formula; symmetry; theory; volume [Å³/atom]
francium vanadium nitride FrVN2; Fd-3m, cubic; DFT (r2SCAN); 18.4